Relaxed structures from a DFT study of an N vacancy near the interface of pseudomorphic Al0.5Ga0.5N on GaN(0001)

They can include metastable forms and reference structures, such as a clean host or a free molecule. Learned potentials proposed many of the starting structures, and made any amorphous part.

A periodic cell (Al40Ga120N159, charge +2, net moment 1 μB), relaxed in HSE06:
319
Lattice="12.7344 0 0 0 11.0283 0 0 0 25.6158" pbc="T T T"
N -0.001 1.84 0.725
N 3.181 1.839 0.681
N 6.371 1.84 0.725
N 9.548 1.837 0.68
N 1.588 4.592 0.68
N 4.777 4.594 0.725
N 7.957 4.594 0.68
N 11.143 4.596 0.725
N 6.367 7.35 0.68
N 12.729 7.35 0.68
N 3.185 7.353 0.735
N 9.552 7.354 0.724
N 1.593 10.11 0.735
N 4.772 10.108 0.69
N 7.962 10.111 0.724
N 11.138 10.109 0.68
Ga 1.594 0.929 1.327
Ga 4.772 0.923 1.313
Ga 7.965 0.922 1.334
Ga 11.135 0.917 1.321
Ga 0.001 3.679 1.334
Ga 3.178 3.675 1.32
Ga 6.374 3.679 1.334
Ga 9.545 3.673 1.321
Ga 1.58 6.426 1.313
Ga 4.785 6.432 1.327
Ga 7.956 6.428 1.32
Ga 11.143 6.434 1.334
Ga 3.187 9.193 1.333
Ga 6.369 9.185 1.313
Ga 9.555 9.192 1.334
Ga 12.722 9.185 1.313
N 1.591 0.929 3.298
N 4.775 0.927 3.289
N 7.961 0.92 3.3
N 11.139 0.918 3.292
N 3.181 3.676 3.293
N 6.37 3.678 3.3
N 9.548 3.675 3.291
N 12.733 3.678 3.3
N 1.582 6.426 3.289
N 4.783 6.428 3.297
N 7.957 6.431 3.291
N 11.142 6.434 3.299
N 3.184 9.191 3.331
N 6.373 9.186 3.289
N 9.552 9.19 3.3
N 12.723 9.186 3.289
Ga 3.184 1.843 3.914
Ga 6.373 1.842 3.913
Ga 9.551 1.841 3.919
Ga 12.724 1.842 3.914
Ga 1.588 4.589 3.917
Ga 4.777 4.588 3.913
Ga 7.963 4.596 3.919
Ga 11.137 4.595 3.915
Ga 3.182 7.321 3.869
Ga 6.374 7.349 3.915
Ga 12.727 7.349 3.915
Ga 9.549 7.35 3.915
Ga 1.563 10.123 3.869
Ga 4.802 10.125 3.873
Ga 7.965 10.111 3.913
Ga 11.135 10.112 3.917
N 3.183 1.838 5.887
N 6.366 1.837 5.885
N 9.55 1.838 5.886
N 12.733 1.837 5.885
N 1.591 4.595 5.888
N 4.774 4.595 5.886
N 7.959 4.596 5.885
N 11.14 4.595 5.883
N 3.182 7.335 5.884
N -0.001 7.352 5.886
N 6.367 7.352 5.886
N 9.549 7.351 5.884
N 1.576 10.117 5.884
N 4.789 10.118 5.886
N 7.957 10.109 5.885
N 11.143 10.11 5.887
Ga 3.182 9.19 6.186
Ga 1.589 0.936 6.502
Ga 4.776 0.936 6.502
Ga 7.961 0.92 6.51
Ga 11.138 0.92 6.511
Ga 3.183 3.68 6.511
Ga 6.372 3.677 6.506
Ga 9.55 3.676 6.512
Ga 12.727 3.677 6.506
Ga 1.575 6.426 6.503
Ga 4.79 6.425 6.502
Ga 7.964 6.429 6.512
Ga 11.135 6.429 6.511
Ga 6.382 9.181 6.502
Ga 9.549 9.186 6.505
Ga 12.718 9.181 6.502
N 1.598 0.919 8.472
N 4.766 0.92 8.47
N 7.956 0.916 8.477
N 11.143 0.916 8.475
N 3.182 3.675 8.476
N 6.368 3.68 8.472
N 9.55 3.676 8.474
N 12.73 3.679 8.472
N 1.587 6.44 8.47
N 4.777 6.441 8.472
N 7.955 6.435 8.474
N 11.144 6.434 8.476
N 0.004 9.182 8.47
N 6.362 9.182 8.469
N 9.549 9.182 8.472
Ga 3.183 1.847 9.128
Ga 9.551 1.844 9.114
Ga 6.389 1.857 9.12
Ga 12.708 1.857 9.12
Ga 1.581 4.57 9.119
Ga 4.783 4.569 9.121
Ga 7.966 4.598 9.114
Ga 11.133 4.596 9.117
Ga 6.38 7.345 9.127
Ga 9.549 7.345 9.118
Ga 12.721 7.345 9.127
Ga 7.984 10.114 9.12
Ga 11.116 10.115 9.117
Ga 3.181 7.165 9.186
Ga 1.426 10.202 9.186
Ga 4.94 10.204 9.183
N 3.185 1.842 11.07
N 6.361 1.835 11.07
N 9.552 1.837 11.066
N 12.733 1.835 11.07
N 1.593 4.599 11.066
N 4.771 4.596 11.071
N 7.96 4.595 11.066
N 11.139 4.592 11.072
N 0 7.353 11.07
N 3.18 7.351 11.078
N 6.369 7.353 11.07
N 9.547 7.35 11.072
N 1.588 10.108 11.078
N 4.776 10.111 11.072
N 7.953 10.106 11.07
N 11.146 10.109 11.065
Ga 1.593 0.942 11.729
Ga 4.771 0.94 11.741
Ga 7.962 0.921 11.713
Ga 11.136 0.918 11.725
Ga 3.18 3.682 11.729
Ga 6.373 3.678 11.714
Ga 9.547 3.672 11.722
Ga 12.729 3.679 11.715
Ga 1.567 6.423 11.741
Ga 4.796 6.426 11.729
Ga 7.963 6.426 11.725
Ga 11.136 6.428 11.714
Ga 3.184 9.191 11.716
Ga 6.382 9.176 11.74
Ga 9.551 9.187 11.714
Ga 12.711 9.176 11.74
N 3.213 9.208 13.648
N 1.622 0.936 13.662
N 4.743 0.901 13.684
N 7.988 0.936 13.656
N 11.112 0.901 13.68
N 0.03 3.693 13.657
N 3.152 3.659 13.682
N 6.395 3.693 13.657
N 9.519 3.658 13.68
N 1.561 6.416 13.685
N 7.927 6.416 13.681
N 4.804 6.451 13.662
N 11.172 6.451 13.658
N 6.335 9.173 13.684
N 9.58 9.208 13.657
N 12.704 9.172 13.684
Al 3.181 1.839 14.281
Ga 6.373 1.841 14.293
Al 9.548 1.838 14.273
Ga 12.732 1.841 14.293
Al 1.589 4.591 14.279
Ga 4.778 4.594 14.294
Al 7.958 4.594 14.274
Ga 11.142 4.596 14.289
Al 6.368 7.35 14.28
Al 12.728 7.349 14.281
Ga 3.185 7.353 14.295
Ga 9.552 7.353 14.29
Ga 1.593 10.111 14.294
Al 4.773 10.108 14.279
Ga 7.964 10.113 14.292
Al 11.137 10.11 14.277
N 3.15 1.819 16.166
N 9.517 1.819 16.162
N 0.028 1.854 16.239
N 6.394 1.854 16.239
N 1.559 4.576 16.165
N 4.803 4.612 16.24
N 7.925 4.576 16.162
N 11.17 4.611 16.238
N 6.333 7.333 16.165
N 12.701 7.333 16.165
N 3.211 7.37 16.238
N 9.578 7.369 16.238
N 1.621 10.125 16.238
N 4.74 10.09 16.163
N 7.986 10.126 16.238
N 11.109 10.09 16.164
Al 1.596 0.923 16.813
Ga 4.765 0.913 16.818
Al 7.964 0.922 16.811
Ga 11.131 0.913 16.816
Al 0.004 3.679 16.812
Ga 3.173 3.671 16.819
Al 6.372 3.679 16.812
Ga 9.54 3.67 16.815
Ga 1.581 6.427 16.818
Al 4.78 6.437 16.813
Ga 7.949 6.427 16.816
Al 11.146 6.436 16.811
Al 3.188 9.194 16.815
Ga 6.357 9.184 16.818
Al 9.555 9.193 16.811
Ga 12.723 9.184 16.818
N 1.625 0.938 18.701
N 7.992 0.939 18.7
N 0.033 3.696 18.7
N 6.4 3.696 18.7
N 4.808 6.453 18.701
N 11.176 6.453 18.7
N 3.216 9.21 18.702
N 9.584 9.21 18.7
N 4.743 0.9 18.77
N 11.11 0.901 18.768
N 3.151 3.658 18.77
N 9.518 3.658 18.767
N 1.56 6.415 18.77
N 7.926 6.415 18.768
N 6.334 9.172 18.769
N 12.702 9.172 18.769
Ga 0.007 1.843 19.342
Al 3.177 1.834 19.342
Ga 6.375 1.843 19.342
Al 9.544 1.835 19.339
Al 1.585 4.592 19.341
Ga 4.783 4.6 19.342
Al 7.953 4.591 19.34
Ga 11.15 4.6 19.341
Al 6.361 7.349 19.341
Al 12.727 7.349 19.341
Ga 3.191 7.357 19.344
Ga 9.558 7.357 19.341
Ga 1.599 10.114 19.344
Al 4.769 10.106 19.342
Ga 7.967 10.114 19.341
Al 11.136 10.106 19.34
N 3.148 1.817 21.233
N 9.515 1.818 21.23
N 1.556 4.575 21.232
N 7.923 4.575 21.23
N 6.331 7.332 21.232
N 12.699 7.332 21.232
N 4.739 10.089 21.233
N 11.107 10.089 21.231
N 0.03 1.855 21.3
N 6.396 1.855 21.3
N 4.805 4.613 21.301
N 11.172 4.613 21.299
N 3.213 7.37 21.303
N 9.58 7.37 21.299
N 1.622 10.127 21.302
N 7.988 10.127 21.3
Al 1.596 0.922 21.868
Ga 4.765 0.913 21.866
Al 7.964 0.922 21.866
Ga 11.131 0.913 21.864
Al 0.004 3.679 21.866
Ga 3.173 3.671 21.864
Al 6.372 3.679 21.866
Ga 9.54 3.67 21.864
Ga 1.581 6.428 21.866
Al 4.78 6.436 21.868
Ga 7.949 6.427 21.864
Al 11.147 6.436 21.866
Al 3.188 9.193 21.87
Ga 6.357 9.185 21.866
Al 9.555 9.193 21.866
Ga 12.723 9.185 21.866
N 1.626 0.939 23.766
N 4.741 0.899 23.828
N 7.994 0.94 23.762
N 11.108 0.9 23.825
N 0.034 3.697 23.763
N 3.149 3.657 23.825
N 6.402 3.697 23.763
N 9.516 3.657 23.824
N 1.558 6.414 23.828
N 7.925 6.413 23.825
N 4.809 6.454 23.766
N 11.177 6.453 23.762
N 3.218 9.211 23.769
N 6.333 9.171 23.828
N 9.585 9.21 23.762
N 12.7 9.171 23.828
Ga 0.002 1.842 24.381
Al 3.18 1.837 24.391
Ga 6.374 1.842 24.381
Al 9.547 1.837 24.392
Al 1.587 4.592 24.391
Ga 4.781 4.597 24.381
Al 7.956 4.593 24.392
Ga 11.146 4.598 24.382
Al 6.365 7.35 24.391
Al 12.729 7.35 24.391
Ga 3.188 7.355 24.385
Ga 9.555 7.355 24.382
Ga 1.596 10.112 24.385
Al 4.772 10.107 24.395
Ga 7.965 10.113 24.381
Al 11.137 10.108 24.391

A periodic cell (Al40Ga120N159, charge +1), relaxed in HSE06:
319
Lattice="12.7344 0 0 0 11.0283 0 0 0 25.6158" pbc="T T T"
N 0.001 1.84 0.726
N 3.181 1.838 0.683
N 6.369 1.84 0.726
N 9.548 1.837 0.681
N 1.589 4.594 0.682
N 4.777 4.597 0.726
N 7.957 4.594 0.68
N 11.144 4.596 0.725
N 3.185 7.354 0.729
N 6.365 7.352 0.682
N 9.552 7.354 0.725
N 12.731 7.352 0.682
N 1.593 10.111 0.729
N 4.773 10.109 0.684
N 7.961 10.111 0.726
N 11.14 10.109 0.681
Ga 1.595 0.924 1.34
Ga 4.771 0.919 1.326
Ga 7.964 0.923 1.341
Ga 11.136 0.917 1.328
Ga 0.003 3.68 1.341
Ga 3.178 3.675 1.327
Ga 6.372 3.68 1.341
Ga 9.545 3.674 1.327
Ga 1.585 6.43 1.326
Ga 4.781 6.435 1.339
Ga 7.955 6.43 1.327
Ga 11.146 6.435 1.341
Ga 3.188 9.194 1.339
Ga 6.364 9.188 1.326
Ga 9.555 9.193 1.341
Ga 12.727 9.188 1.326
N 1.592 0.921 3.305
N 4.773 0.919 3.297
N 7.96 0.92 3.302
N 11.14 0.918 3.294
N 0.001 3.678 3.302
N 3.181 3.676 3.294
N 6.368 3.678 3.302
N 9.548 3.675 3.293
N 1.588 6.432 3.296
N 4.777 6.435 3.304
N 7.957 6.432 3.293
N 11.143 6.434 3.301
N 3.185 9.192 3.311
N 6.365 9.19 3.296
N 9.552 9.191 3.302
N 12.731 9.189 3.296
Ga 3.184 1.842 3.925
Ga 6.369 1.84 3.923
Ga 9.551 1.84 3.927
Ga 12.73 1.84 3.923
Ga 1.591 4.594 3.926
Ga 4.775 4.593 3.922
Ga 7.96 4.596 3.926
Ga 11.14 4.594 3.923
Ga 3.182 7.346 3.908
Ga 6.371 7.351 3.925
Ga 9.549 7.351 3.923
Ga 12.731 7.351 3.925
Ga 1.584 10.112 3.908
Ga 4.781 10.113 3.912
Ga 7.96 10.11 3.923
Ga 11.14 10.111 3.926
N 0.001 1.837 5.889
N 3.183 1.841 5.889
N 6.364 1.837 5.889
N 9.55 1.837 5.889
N 1.592 4.598 5.89
N 4.774 4.598 5.888
N 7.958 4.594 5.889
N 11.142 4.594 5.887
N 3.182 7.353 5.9
N 6.368 7.352 5.888
N 9.55 7.352 5.887
N 12.733 7.352 5.888
N 1.591 10.109 5.9
N 4.774 10.11 5.902
N 7.956 10.109 5.889
N 11.144 10.109 5.891
Ga 3.182 9.191 6.422
Ga 1.592 0.929 6.516
Ga 4.774 0.93 6.516
Ga 7.959 0.92 6.518
Ga 11.141 0.92 6.518
Ga 3.183 3.681 6.517
Ga 6.367 3.677 6.517
Ga 9.55 3.675 6.519
Ga 12.732 3.677 6.517
Ga 1.581 6.431 6.516
Ga 4.784 6.431 6.516
Ga 7.962 6.43 6.518
Ga 11.138 6.43 6.517
Ga 6.375 9.184 6.516
Ga 9.549 9.188 6.517
Ga 12.725 9.184 6.516
N 1.604 0.903 8.478
N 4.761 0.904 8.476
N 7.954 0.919 8.479
N 11.145 0.918 8.477
N 0.006 3.676 8.48
N 3.183 3.678 8.477
N 6.358 3.677 8.48
N 9.55 3.675 8.477
N 7.955 6.433 8.477
N 11.144 6.432 8.479
N 1.599 6.454 8.476
N 4.766 6.454 8.478
N 0.019 9.187 8.476
N 6.347 9.187 8.476
N 9.549 9.189 8.48
Ga 3.183 1.845 9.119
Ga 6.367 1.838 9.118
Ga 9.551 1.84 9.114
Ga 12.729 1.837 9.118
Ga 1.595 4.596 9.116
Ga 4.769 4.595 9.119
Ga 7.959 4.593 9.114
Ga 11.14 4.592 9.116
Ga 3.181 7.347 9.125
Ga 6.373 7.35 9.119
Ga 9.549 7.348 9.117
Ga 12.728 7.35 9.119
Ga 1.581 10.113 9.125
Ga 4.785 10.115 9.123
Ga 7.959 10.113 9.118
Ga 11.14 10.114 9.115
N -0.001 1.835 11.072
N 3.184 1.842 11.068
N 6.36 1.835 11.072
N 9.552 1.837 11.067
N 1.594 4.601 11.067
N 4.77 4.598 11.072
N 7.959 4.595 11.067
N 11.139 4.592 11.073
N 9.547 7.35 11.073
N 0 7.353 11.068
N 3.18 7.363 11.064
N 6.369 7.353 11.068
N 1.597 10.103 11.064
N 4.767 10.105 11.058
N 7.952 10.107 11.072
N 11.146 10.11 11.066
Ga 1.594 0.927 11.707
Ga 4.77 0.924 11.718
Ga 7.96 0.921 11.706
Ga 11.138 0.918 11.717
Ga 0 3.678 11.706
Ga 3.18 3.679 11.72
Ga 6.368 3.678 11.705
Ga 9.547 3.673 11.716
Ga 1.582 6.432 11.718
Ga 4.782 6.435 11.707
Ga 7.958 6.429 11.718
Ga 11.14 6.431 11.707
Ga 3.184 9.192 11.721
Ga 6.368 9.184 11.718
Ga 9.551 9.19 11.705
Ga 12.726 9.184 11.718
N 1.622 0.935 13.653
N 4.743 0.899 13.677
N 7.988 0.937 13.655
N 11.112 0.902 13.678
N 0.031 3.694 13.655
N 3.152 3.659 13.68
N 6.395 3.694 13.655
N 9.519 3.659 13.679
N 1.562 6.418 13.677
N 7.927 6.416 13.679
N 4.803 6.453 13.653
N 11.173 6.451 13.656
N 3.213 9.209 13.659
N 6.333 9.174 13.676
N 9.58 9.209 13.654
N 12.705 9.174 13.677
Ga 0.001 1.84 14.28
Al 3.181 1.837 14.267
Ga 6.369 1.84 14.28
Al 9.548 1.838 14.266
Al 1.589 4.594 14.267
Ga 4.777 4.597 14.281
Al 7.957 4.594 14.266
Ga 11.144 4.596 14.28
Ga 3.185 7.353 14.286
Al 6.365 7.352 14.267
Ga 9.552 7.354 14.281
Al 12.732 7.352 14.267
Ga 1.592 10.112 14.285
Al 4.774 10.109 14.271
Ga 7.961 10.112 14.28
Al 11.139 10.11 14.266
N 3.15 1.819 16.159
N 9.517 1.819 16.159
N 0.029 1.855 16.234
N 6.394 1.855 16.234
N 1.559 4.577 16.159
N 4.803 4.613 16.234
N 7.925 4.577 16.159
N 11.171 4.612 16.234
N 6.333 7.334 16.159
N 12.702 7.334 16.159
N 3.211 7.37 16.236
N 9.579 7.369 16.234
N 1.62 10.126 16.236
N 4.742 10.091 16.161
N 7.986 10.126 16.233
N 11.11 10.09 16.158
Al 1.596 0.923 16.804
Ga 4.765 0.914 16.809
Al 7.963 0.923 16.802
Ga 11.132 0.914 16.807
Al 0.004 3.68 16.803
Ga 3.173 3.671 16.808
Al 6.372 3.68 16.803
Ga 9.54 3.671 16.807
Ga 1.581 6.428 16.809
Al 4.78 6.437 16.805
Ga 7.949 6.428 16.807
Al 11.147 6.437 16.802
Al 3.188 9.194 16.806
Ga 6.357 9.185 16.809
Al 9.555 9.194 16.802
Ga 12.723 9.185 16.809
N 1.625 0.939 18.696
N 7.992 0.939 18.695
N 0.034 3.696 18.695
N 6.4 3.696 18.695
N 4.809 6.454 18.696
N 11.176 6.454 18.695
N 3.217 9.21 18.697
N 9.584 9.211 18.695
N 4.743 0.901 18.765
N 11.11 0.901 18.764
N 3.151 3.658 18.764
N 9.518 3.658 18.764
N 1.559 6.415 18.765
N 7.926 6.416 18.764
N 6.335 9.172 18.765
N 12.702 9.172 18.765
Ga 0.007 1.843 19.336
Al 3.177 1.835 19.335
Ga 6.375 1.843 19.336
Al 9.544 1.835 19.334
Al 1.585 4.592 19.335
Ga 4.783 4.6 19.336
Al 7.953 4.592 19.334
Ga 11.15 4.601 19.335
Al 6.361 7.349 19.335
Al 12.728 7.349 19.335
Ga 3.191 7.357 19.337
Ga 9.558 7.358 19.335
Ga 1.599 10.115 19.337
Al 4.769 10.106 19.336
Ga 7.967 10.115 19.336
Al 11.136 10.107 19.335
N 3.148 1.818 21.228
N 9.515 1.818 21.226
N 1.556 4.575 21.227
N 7.923 4.575 21.226
N 6.332 7.333 21.227
N 12.699 7.333 21.227
N 4.74 10.09 21.228
N 11.107 10.089 21.227
N 0.03 1.856 21.296
N 6.397 1.856 21.296
N 4.805 4.613 21.297
N 11.172 4.613 21.296
N 3.213 7.371 21.297
N 9.581 7.37 21.296
N 1.622 10.127 21.297
N 7.989 10.127 21.296
Al 1.596 0.923 21.865
Ga 4.765 0.914 21.864
Al 7.964 0.923 21.864
Ga 11.132 0.914 21.863
Al 0.004 3.68 21.864
Ga 3.173 3.671 21.863
Al 6.372 3.68 21.864
Ga 9.54 3.671 21.862
Ga 1.581 6.428 21.863
Al 4.78 6.437 21.865
Ga 7.949 6.428 21.863
Al 11.147 6.437 21.864
Al 3.188 9.194 21.866
Ga 6.357 9.185 21.863
Al 9.555 9.194 21.864
Ga 12.723 9.185 21.863
N 1.626 0.94 23.762
N 4.741 0.9 23.825
N 7.994 0.94 23.761
N 11.108 0.9 23.823
N 0.035 3.697 23.761
N 3.149 3.657 23.824
N 6.402 3.697 23.761
N 9.516 3.657 23.823
N 1.558 6.414 23.825
N 7.925 6.414 23.823
N 4.81 6.454 23.762
N 11.177 6.454 23.761
N 3.218 9.211 23.763
N 6.333 9.171 23.825
N 9.585 9.211 23.761
N 12.7 9.171 23.825
Ga 0.004 1.842 24.385
Al 3.18 1.837 24.395
Ga 6.373 1.842 24.385
Al 9.547 1.837 24.394
Al 1.587 4.593 24.394
Ga 4.78 4.598 24.385
Al 7.955 4.594 24.394
Ga 11.147 4.599 24.385
Ga 3.188 7.356 24.386
Al 6.364 7.351 24.394
Ga 9.556 7.356 24.385
Al 12.73 7.351 24.395
Ga 1.596 10.113 24.386
Al 4.772 10.108 24.395
Ga 7.964 10.113 24.385
Al 11.138 10.108 24.394

A periodic cell (Al40Ga120N159, net moment 1 μB), relaxed in HSE06:
319
Lattice="12.7344 0 0 0 11.0283 0 0 0 25.6158" pbc="T T T"
N 0.01 1.844 0.728
N 3.185 1.845 0.68
N 6.378 1.849 0.721
N 9.558 1.842 0.681
N 1.595 4.602 0.685
N 4.782 4.604 0.727
N 7.964 4.6 0.681
N 11.152 4.601 0.728
N 0.005 7.357 0.686
N 3.191 7.36 0.725
N 6.37 7.353 0.678
N 9.56 7.358 0.726
N 1.601 10.116 0.725
N 4.782 10.116 0.679
N 7.972 10.117 0.721
N 11.151 10.113 0.683
Ga 4.778 0.929 1.323
Ga 7.971 0.929 1.344
Ga 11.146 0.922 1.336
Ga 3.184 3.68 1.337
Ga 6.378 3.688 1.347
Ga 9.552 3.679 1.335
Ga 1.595 6.438 1.34
Ga 7.96 6.436 1.334
Ga 11.154 6.441 1.349
Ga 0.006 9.194 1.339
Ga 3.197 9.199 1.343
Ga 6.375 9.191 1.323
Ga 9.566 9.198 1.346
Ga 1.604 0.925 1.351
Ga 0.012 3.683 1.351
Ga 4.784 6.444 1.351
N 1.604 0.92 3.31
N 4.784 0.94 3.28
N 7.97 0.929 3.299
N 11.152 0.924 3.298
N 0.011 3.68 3.309
N 3.189 3.684 3.299
N 6.374 3.692 3.304
N 9.556 3.681 3.296
N 1.603 6.444 3.305
N 4.778 6.447 3.31
N 7.965 6.439 3.295
N 11.152 6.438 3.305
N 0.016 9.196 3.304
N 3.203 9.203 3.298
N 6.387 9.191 3.279
N 9.568 9.197 3.302
Ga 0.012 1.839 3.94
Ga 3.192 1.847 3.934
Ga 9.562 1.845 3.934
Ga 6.377 1.852 3.925
Ga 1.6 4.604 3.939
Ga 4.778 4.608 3.938
Ga 7.968 4.604 3.935
Ga 11.15 4.598 3.934
Ga 0.007 7.358 3.938
Ga 3.191 7.374 3.946
Ga 6.375 7.359 3.933
Ga 9.557 7.357 3.931
Ga 1.614 10.109 3.944
Ga 4.804 10.128 3.894
Ga 7.973 10.117 3.924
Ga 11.158 10.115 3.936
N 4.843 10.152 5.832
N 0.019 1.831 5.902
N 3.188 1.845 5.893
N 9.564 1.843 5.892
N 6.383 1.863 5.884
N 1.597 4.606 5.896
N 4.772 4.617 5.902
N 7.966 4.605 5.893
N 11.15 4.593 5.894
N 0.001 7.353 5.894
N 3.186 7.398 5.923
N 6.367 7.358 5.891
N 9.555 7.356 5.892
N 1.632 10.095 5.92
N 7.984 10.119 5.882
N 11.163 10.111 5.893
Ga 1.609 0.904 6.546
Ga 4.794 0.944 6.506
Ga 7.967 0.929 6.519
Ga 11.153 0.919 6.527
Ga 0.009 3.673 6.53
Ga 3.185 3.683 6.529
Ga 6.368 3.696 6.527
Ga 9.554 3.68 6.526
Ga 1.594 6.446 6.531
Ga 7.959 6.441 6.525
Ga 11.143 6.431 6.527
Ga 4.765 6.459 6.545
Ga 0.017 9.187 6.529
Ga 6.394 9.199 6.505
Ga 9.566 9.194 6.524
Ga 3.282 9.252 6.557
N 1.614 0.828 8.508
N 4.779 0.938 8.462
N 7.954 0.927 8.48
N 11.14 0.91 8.485
N 12.732 3.641 8.49
N 3.171 3.665 8.486
N 6.345 3.701 8.487
N 9.54 3.673 8.483
N 1.555 6.409 8.482
N 7.935 6.436 8.482
N 11.121 6.416 8.487
N 4.701 6.494 8.507
N 6.373 9.189 8.461
N 9.541 9.187 8.484
N 12.707 9.169 8.481
Ga 4.732 10.092 8.989
Ga 0.011 1.794 9.123
Ga 3.179 1.82 9.115
Ga 9.55 1.837 9.115
Ga 6.362 1.851 9.114
Ga 1.581 4.578 9.121
Ga 4.742 4.621 9.121
Ga 7.949 4.6 9.116
Ga 11.137 4.576 9.119
Ga 9.532 7.347 9.117
Ga 12.709 7.336 9.121
Ga 6.339 7.359 9.113
Ga 7.95 10.116 9.114
Ga 11.132 10.104 9.119
Ga 3.067 7.43 9.165
Ga 1.612 9.97 9.161
N 4.737 10.09 10.993
N 3.173 1.834 11.071
N 6.352 1.83 11.072
N 9.544 1.833 11.072
N 12.723 1.826 11.081
N 1.581 4.587 11.078
N 4.76 4.59 11.079
N 7.95 4.591 11.073
N 11.13 4.585 11.079
N 3.164 7.334 11.121
N 6.354 7.347 11.069
N 9.534 7.345 11.078
N 12.719 7.344 11.079
N 1.568 10.102 11.118
N 7.939 10.105 11.072
N 11.129 10.102 11.076
Ga 1.583 0.916 11.711
Ga 4.757 0.897 11.686
Ga 7.949 0.916 11.701
Ga 11.13 0.91 11.718
Ga 3.171 3.668 11.717
Ga 6.355 3.671 11.701
Ga 9.537 3.669 11.716
Ga 12.724 3.666 11.706
Ga 1.566 6.418 11.732
Ga 4.767 6.426 11.711
Ga 7.942 6.428 11.714
Ga 11.127 6.425 11.707
Ga 3.169 9.182 11.713
Ga 6.335 9.188 11.686
Ga 9.534 9.185 11.704
Ga 12.71 9.176 11.73
N 1.613 0.934 13.666
N 4.736 0.889 13.663
N 7.98 0.933 13.656
N 11.102 0.896 13.686
N 0.02 3.688 13.662
N 3.145 3.653 13.684
N 6.387 3.688 13.657
N 9.51 3.654 13.683
N 1.547 6.408 13.696
N 4.798 6.445 13.665
N 7.917 6.412 13.682
N 11.161 6.445 13.662
N 3.207 9.205 13.665
N 6.319 9.172 13.663
N 9.568 9.204 13.659
N 12.69 9.165 13.694
Al 3.177 1.83 14.261
Ga 6.358 1.832 14.269
Al 9.54 1.833 14.264
Ga 12.727 1.835 14.281
Al 1.581 4.586 14.269
Ga 4.769 4.591 14.279
Al 7.947 4.59 14.263
Ga 11.135 4.591 14.28
Ga 3.177 7.348 14.278
Ga 9.542 7.349 14.278
Al 12.72 7.345 14.273
Al 6.356 7.351 14.26
Ga 1.584 10.107 14.278
Al 4.765 10.105 14.265
Ga 7.946 10.106 14.27
Al 11.128 10.104 14.268
N 3.148 1.815 16.159
N 9.511 1.817 16.161
N 0.022 1.852 16.239
N 6.388 1.851 16.23
N 1.553 4.572 16.165
N 4.798 4.609 16.237
N 7.919 4.574 16.16
N 11.164 4.609 16.238
N 6.329 7.334 16.158
N 12.694 7.33 16.167
N 3.205 7.366 16.237
N 9.572 7.366 16.237
N 1.613 10.123 16.238
N 4.737 10.089 16.161
N 7.979 10.123 16.231
N 11.102 10.088 16.164
Al 1.592 0.92 16.8
Ga 4.761 0.911 16.805
Al 7.957 0.919 16.797
Ga 11.126 0.912 16.806
Ga 3.169 3.667 16.805
Al 6.366 3.676 16.799
Ga 9.534 3.668 16.805
Al 12.733 3.676 16.803
Ga 1.577 6.424 16.806
Al 4.775 6.435 16.799
Ga 7.942 6.426 16.803
Al 11.14 6.433 16.803
Al 3.183 9.191 16.8
Ga 6.352 9.184 16.805
Al 9.548 9.191 16.8
Ga 12.718 9.183 16.806
N 1.623 0.939 18.695
N 7.989 0.938 18.693
N 0.031 3.695 18.697
N 6.398 3.695 18.694
N 4.807 6.453 18.694
N 11.172 6.452 18.697
N 3.215 9.21 18.695
N 9.581 9.21 18.695
N 4.741 0.9 18.764
N 11.108 0.9 18.765
N 3.149 3.657 18.765
N 9.516 3.657 18.764
N 1.557 6.414 18.765
N 7.923 6.415 18.763
N 6.332 9.172 18.764
N 12.699 9.172 18.765
Ga 0.006 1.842 19.334
Al 3.175 1.835 19.334
Ga 6.373 1.843 19.333
Al 9.542 1.835 19.332
Al 1.583 4.591 19.334
Ga 4.781 4.6 19.332
Al 7.95 4.592 19.332
Ga 11.148 4.599 19.335
Al 6.359 7.349 19.332
Al 12.726 7.349 19.333
Ga 3.189 7.357 19.333
Ga 9.555 7.357 19.334
Ga 1.597 10.114 19.334
Al 4.767 10.106 19.333
Ga 7.964 10.114 19.334
Al 11.134 10.106 19.333
N 3.149 1.82 21.226
N 9.517 1.82 21.225
N 1.557 4.577 21.227
N 7.925 4.577 21.225
N 6.333 7.334 21.226
N 12.7 7.333 21.227
N 4.741 10.091 21.226
N 11.108 10.091 21.226
N 0.031 1.857 21.296
N 6.398 1.858 21.295
N 4.806 4.615 21.294
N 11.173 4.614 21.297
N 3.214 7.372 21.295
N 9.582 7.371 21.296
N 1.623 10.129 21.296
N 7.99 10.129 21.295
Al 1.598 0.924 21.865
Ga 4.766 0.916 21.863
Al 7.966 0.925 21.864
Ga 11.133 0.915 21.864
Al 0.006 3.681 21.866
Ga 3.174 3.673 21.864
Al 6.373 3.682 21.864
Ga 9.541 3.672 21.864
Ga 1.582 6.429 21.864
Al 4.781 6.438 21.864
Ga 7.95 6.429 21.863
Al 11.149 6.438 21.866
Al 3.189 9.195 21.865
Ga 6.358 9.186 21.863
Al 9.558 9.195 21.865
Ga 12.725 9.186 21.864
N 1.63 0.943 23.76
N 4.745 0.905 23.822
N 7.999 0.944 23.759
N 11.113 0.903 23.823
N 0.039 3.7 23.762
N 3.153 3.662 23.823
N 6.405 3.702 23.759
N 9.521 3.66 23.823
N 1.561 6.418 23.824
N 7.929 6.417 23.822
N 4.813 6.457 23.759
N 11.182 6.457 23.762
N 3.223 9.214 23.76
N 6.338 9.174 23.822
N 9.592 9.214 23.76
N 12.705 9.174 23.823
Ga 0.01 1.845 24.391
Al 3.183 1.841 24.397
Ga 6.378 1.847 24.386
Al 9.553 1.84 24.398
Al 1.592 4.598 24.401
Ga 4.784 4.603 24.39
Al 7.96 4.597 24.397
Ga 11.152 4.602 24.39
Al 0.001 7.354 24.401
Ga 3.193 7.359 24.389
Al 6.367 7.353 24.395
Ga 9.56 7.359 24.389
Ga 1.601 10.117 24.389
Al 4.777 10.112 24.396
Ga 7.971 10.117 24.385
Al 11.145 10.111 24.399
